DFT results

[DFT (r2SCAN)] SiC (space group F-43m), C vacancy at the C core of the Lomer edge dislocation, Burgers vector 1/2⟨110⟩, line along ⟨110⟩, glide plane (001), core structure: 5/7 ring, one defect per 12.3 Å of line (remark: not checked against measurements; the crystal between the cell's cores is strongly sheared): charge transition level ε(+2/+1) at the dislocation core, relative to the bulk VBM = 0.98 eV, charge transition level ε(+1/0) at the dislocation core, relative to the bulk VBM = 1.03 eV, bulk defect level (+2/+1) above Ev = 1.31 eV, bulk defect level (+1/0) above Ev = 1.53 eV
[DFT (r2SCAN)] GaAs (space group F-43m), Ga vacancy at the As core of the 90° Shockley partial, Burgers vector 1/6⟨112⟩, line along ⟨110⟩, glide plane (111), core structure: glide set, with the double-period reconstruction, one defect per 16.0 Å of line (remark: not checked against measurements): bulk defect level (+1/-1) above Ev = 0.19 eV, bulk defect level (-1/-2) above Ev = 0.30 eV, bulk defect level (-2/-3) above Ev = 0.53 eV
[DFT (r2SCAN)] silicon (Si) (space group Fd3̄m), Si vacancy at the undissociated screw dislocation, Burgers vector 1/2⟨110⟩, line along ⟨110⟩, core structure: glide set, reconstructed with a double period, one defect per 15.4 Å of line (remark: not checked against measurements): bulk defect level (+1/0) above Ev = 0.03 eV, bulk defect level (0/-1) above Ev = 0.56 eV, bulk defect level (-1/-2) above Ev = 0.70 eV